First-principles data

Pd5Cs2Se6 (R-3m), element: Pd | r2SCAN, with a core hole | site-averaged palladium 3d5/2 XPS binding energy calculated with a core hole: 336.02 eV | range of Pd 3d5/2 core-level binding energies across sites: 1.63 eV
PdSe (P42/m) | r2SCAN, with a core hole | site-averaged palladium 3d5/2 XPS binding energy calculated with a core hole: 336.11 eV | range of Pd 3d5/2 core-level binding energies across sites: 0.00 eV
BiPd2Th2 (P4/mbm), element: Pd | r2SCAN, with a core hole | site-averaged palladium 3d5/2 XPS binding energy calculated with a core hole: 337.17 eV | range of Pd 3d5/2 core-level binding energies across sites: 0.00 eV
TlPdNd (P-62m) | r2SCAN, with a core hole | site-averaged palladium 3d5/2 XPS binding energy calculated with a core hole: 336.35 eV | range of Pd 3d5/2 core-level binding energies across sites: 0.22 eV